{"formula": "fcc Cu(111) / bcc W(110) junction", "case": "listed from the bottom up, matched at 10:8 surface cells, strained by up to 1.2%, each crystal's close-packed rows turned from the last one's by 6°", "xc": "RPBE", "remark": "the same calculation in r2SCAN missed its lab check; an idealized interface", "work of adhesion between lower Cu and upper W [J m-2]": 3.07}
{"formula": "amorphous In-Ga-Zn oxide (In:Ga:Zn = 5:1:6)", "case": "Ga atom (neighbours O at 1.82, 1.84 and 1.95 Å; nearest metal Zn at 2.69 Å; 2.47 Å from the defect) with the most spin in its sphere at an O vacancy holding one H (charge 0; as H on metal; the missing O was bonded to 3 In and 1 Ga; nearest metals In at 2.2 Å, Ga at 2.5 Å, In at 2.7 Å, In at 2.9 Å and Zn at 3.4 Å)", "xc": "r2SCAN meta-GGA", "remark": "a learned potential made the glass; it may ionize in a larger cell; this form is never the stable one in HSE06", "s-projected atomic spin population (PAW sphere) [electrons]": 0.062, "np↑ − np↓ within the atomic PAW sphere [electrons]": 0.073, "nd↑ − nd↓ in the atom's PAW sphere [electrons]": 0.017}
{"formula": "CH3C(C)CH adsorbed on W(110)", "xc": "RPBE//rev-vdW-DF2", "remark": "the same calculation in rev-vdW-DF2 missed its lab check", "E_f (vs. CH4(g), H2(g)) [eV]": 3.51}
{"formula": "Os", "sg": "P63/mmc", "case": "isolated [0001] nanowire with a diameter of 0.64 nm, made, 10 atoms per repeat", "xc": "PBEsol + non-self-consistent spin-orbit coupling on rescaled r²SCAN geometries", "remark": "functionals differ widely on its moments; run without spin, though it may be magnetic", "density of states at the Fermi level [states/(eV atom)]": 1.35}
{"formula": "an isolated pair of neutral Sn and La atoms", "case": "lowest electronic state found, relative to the separate atoms", "xc": "scalar-relativistic Hartree-Fock", "remark": "not checked against measurements", "interaction energy at a separation of 2.4 Å [eV]": 1.289, "interaction energy at a separation of 2.6 Å [eV]": -0.086}
{"formula": "the gas-phase dissociation MoOClI → MoOCl + I", "xc": "r²SCAN-D4//ωB97X-D3(BJ)", "remark": "not checked against measurements", "bond cleavage energy at 0 K [eV]": 3.13}
{"formula": "the reaction cyclo[C(CHCH)CCCHCH]* → cyclo[C(CH)CCCHCH]* + CH* on Si-terminated NiSi2(111)", "xc": "harmonic transition-state theory on RPBE//rev-vdW-DF2", "remark": "the surface itself rearranges", "log10(k1/s⁻¹), forward step, T = 200 °C": -9.1, "log10(k1/s⁻¹), forward step, T = 300 °C": -5.4, "log10(k1/s⁻¹), forward step, T = 400 °C": -2.8, "lg(k_rev/s⁻¹) at 300 °C, site-normalised, unit coverages": 8.3}
{"formula": "*CH3C(C)CH → *CH3CC + *CH on the Al-terminated (100) facet of RuAl", "xc": "harmonic transition-state theory on optB88-vdW//rev-vdW-DF2", "remark": "the same calculation in rev-vdW-DF2 missed its lab check on barriers", "log10(k1/s⁻¹), forward step, T = 200 °C": -5.0, "log10(k1/s⁻¹), forward step, T = 300 °C": -1.7, "log10(k1/s⁻¹), forward step, T = 400 °C": 0.6, "lg(k_rev/s⁻¹) at 300 °C, site-normalised, unit coverages": 5.6}
{"formula": "elementary step (CH3)3CNH2* + O* → (CH3)3CNH* + OH* on Mo(110)", "xc": "RPBE//rev-vdW-DF2", "remark": "a lower minimum lies just before the saddle", "transition-state energy relative to the separately adsorbed reactants [eV]": 1.04}
{"formula": "Ir", "sg": "Fm-3m", "case": "substitutional Pt on the Ir site at the maximum of the generalized stacking fault energy (GSFE) curve for 1/6[11-2] slip on the (111) plane", "xc": "PBEsol on r²SCAN geometries", "remark": "not checked against measurements", "ΔE_seg (site adjacent to the fault plane, nearest position, negative = segregation favored) [eV]": -0.162}
{"formula": "SiN/RuSi(110) (CsCl-type, Ru/Si-terminated)", "xc": "rev-vdW-DF2", "shortest N-Si distance (adsorbate N, surface Si) [angstrom]": 1.74, "shortest N-Ru distance (adsorbate N, surface Ru) [angstrom]": 2.17, "shortest Si-Ru distance (adsorbate Si, surface Ru) [angstrom]": 2.65, "shortest silicon-silicon bond from adsorbate to surface [angstrom]": 2.84, "intra-adsorbate N–Si bond length [angstrom]": 1.72}
{"formula": "WSi2", "sg": "I4/mmm", "case": "interstitial nickel (Ni_i)", "xc": "RPBE on r²SCAN geometries", "remark": "not checked against measurements; may not be converged with the cell's size", "impurity formation energy of Ni with μ_Ni = E_bulk(Ni) [eV]": 1.75}
{"formula": "Si2Cl6 on the bare (101) surface of anatase TiO2", "case": "coverage 0.86 per nm², intact", "xc": "r²SCAN+rVV10", "remark": "not checked against measurements; at best metastable, as a reacted form is lower in r2SCAN+rVV10", "adsorption energy, defined as E(adsorbate/surface) − E(surface) − E(free adsorbate) [eV]": -0.85}
{"formula": "Ti(NH2)I2* → Ti(NH2)I* + I* on N/Ti-terminated TiN(100)", "xc": "rev-vdW-DF2", "titanium-iodine distance in the activated complex (bond being broken) [angstrom]": 3.98, "absolute value of the transition-state imaginary frequency, frozen slab [cm^-1]": 17, "Bader charge on the adsorbate in the transition state (net) [e]": -0.51, "ZPE(TS) − ZPE(reactant state) [eV]": -0.01}
{"formula": "the gas-phase ion-pair formation e⁻ + CoCl → Co⁺ + Cl⁻ + e⁻", "xc": "ωB97M-V//ωB97X-D3(BJ)", "remark": "not checked against measurements; the double hybrid and the other functionals disagree", "0 K thermochemical limit for the reaction [eV]": 7.83}
{"formula": "magnesium-doped anatase TiO2 (16 f.u. cell, 1 Ti → Mg, 1 additional Mg inserted interstitially)", "case": "lowest arrangement found, stress-free, space group Pmm2", "xc": "r²SCAN+rVV10", "remark": "not checked against measurements", "shortest crystallographic axis length [angstrom]": 3.808, "intermediate unit-cell dimension [angstrom]": 3.834, "max(a, b, c) [angstrom]": 9.429, "V per formula unit [Å³]": 34.42, "greatest distance of any atom from its ideal site [angstrom]": 0.35}
{"formula": "interstitial O in amorphous InGaZnO4 (cooled at 3 K/ps)", "case": "at a site where it rests at charge 0 as a peroxide ion, with O bonded to Zn at 2.05 Å, In at 2.24 Å, In at 2.26 Å, and O bonded to In at 2.13 Å, In at 2.17 Å", "xc": "HSE06 hybrid DFT", "remark": "a learned potential made the glass; not checked against measurements, and a related check on crystals missed; one site in one model; includes a lasting rearrangement of the glass", "E(0/-2) - E_VBM [eV]": 1.71}
{"formula": "amorphous HfO2 surface with an OH density of 6.7 nm⁻²", "case": "reaction OH* + EtOH → OEt* + H2O (EtOH = ethanol), 1.19 nm² cell, gas at 10 Pa", "xc": "transition-state theory on ωB97M-V//r²SCAN+rVV10", "remark": "r2SCAN+rVV10 missed its lab check on sticking probabilities; one patch of a glass that a learned potential made", "Arrhenius activation energy for reaction from the adsorbed state (250 °C) [eV]": 0.56, "log10[k(250 °C)/s⁻¹] for the adsorbed precursor state reacting": 7.6, "log10(k_rev/s⁻¹) at 250 °C": 8.8, "log10 of the reaction probability at 250 °C": -0.4}
{"formula": "bare Co(0001) surface", "case": "surface Co atom (bonded to 9 Co, and to Al of the adsorbate; level with the adsorbate-free surface's top heavy atom; one of 3 alike) beside reacted AlCl3 (split into AlCl (on Co) and 2 × Cl (on Co)), coverage 1.19 per nm²", "xc": "r²SCAN on r²SCAN+rVV10 geometries", "remark": "other products may be lower", "ground-state partial charge on Co from Bader analysis [e]": -0.43, "QTAIM charge of Co in the presence of the core hole, including the hole's charge [e]": -0.42, "m_spin at the Co site (ground state) [Bohr magnetons]": 1.65, "local spin moment of Co in the presence of the core hole [Bohr magnetons]": 0.38}
{"formula": "aqueous half-reaction [Cu(C2H3N3)(H2O)5]²⁺ + e⁻ ⇌ [Cu(C2H3N3)(H2O)2]⁺ + 3 H2O", "case": "ligand, in any protonation state: 1,2,3-triazole", "xc": "ωB97M-V/SMD//B3LYP-D4 with 12 explicit outer waters", "remark": "the method's mean absolute error on like measurements is 0.19 V", "E°_red (vs. SHE) [V]": 0.27}
{"formula": "an 8-layer stack of MoS2 in AbA BcB CaC AbA BcB CaC AbA BcB stacking", "case": "sites lettered from the bottom, anions in capitals", "xc": "r²SCAN+rVV10", "interlayer distance between the facing atomic planes of layers 1 and 2 from the bottom [angstrom]": 3.099, "interlayer distance between the facing atomic planes of layers 2 and 3 from the bottom [angstrom]": 3.089, "interlayer distance between the facing atomic planes of layers 3 and 4 from the bottom [angstrom]": 3.086, "interlayer distance between the facing atomic planes of layers 4 and 5 from the bottom [angstrom]": 3.085, "interlayer distance between the facing atomic planes of layers 5 and 6 from the bottom [angstrom]": 3.086, "interlayer distance between the facing atomic planes of layers 6 and 7 from the bottom [angstrom]": 3.087}
{"formula": "gas-phase dissociation TeCl(NHMe)⁻ → TeCl + NHMe⁻", "xc": "ωB97M-V//ωB97X-D3(BJ)", "remark": "not checked against measurements", "D(0 K) [eV]": 3.21}
{"formula": "hydroxylated α-cristobalite SiO2(101) (single silanols, 4.9 OH/nm²)", "case": "C atom (in C2H6Ga; bonded to 3 H and Ga; one of 2 alike) of the adsorbed product of the step O-H* + GaMe3 → O-GaMe2* + CH4, coverage 0.61 per nm²", "xc": "r²SCAN ΔSCF on r²SCAN+rVV10 geometries", "remark": "not checked against measurements; the product may have lower forms", "C 1s core-electron binding energy shift (ΔCEBE) from C attached to 3 H and one Ga in gaseous Me3Ga [eV]": -0.33, "initial-state part of the C 1s shift (relative to C bonded to 3 H and Ga in gaseous GaMe3) [eV]": 0.33, "final-state (screening) part of the C 1s shift (relative to C bonded to 3 H and Ga in gaseous GaMe3) [eV]": -0.66}
{"formula": "the gas-phase reaction Si(CH3)3(NHSi(CH3)3) + B(OH)(OSiH3)2 → Si(CH3)3(OB(OSiH3)2) + Si(CH3)3(NH2)", "case": "second reactant: a molecular model of boron's hydroxyl; surface modeled: silica", "xc": "PBE0-D3(BJ)//ωB97X-D3(BJ)", "remark": "not checked against measurements", "heat of reaction ΔH at 298 K [kJ/mol]": -41.2}